Computed values

When Al₂Ga₃P₂Sb₃ (I-4m2, no. 119) (+3% [110]/[001] shear strain) is calculated with DFT-HSE06, the calculated bandgap is 0.9 eV. We ran SCAN on TiHfSr₂Se₆ (P4mm, no. 99) and found that its calculated bandgap is 0.0 eV.